diamond cubic Si [Fd-3m], vacancy of Si, charge -1, spin 1/2, about C2v symmetry, nucleus: Si with 4 Si at 2.36 to 2.37 Å, 6.12 Å from the atom with the most spin, mean of 2 alike | PBEsol on HSE06 geometries (remark: not the lowest state that a search found; the ground state is unsure; the isotropic part lacks core polarization) | A_iso(²⁹Si) -10.2 MHz | ²⁹Si dipolar hyperfine coupling T (A∥ = a_iso + 2T) -1.53 MHz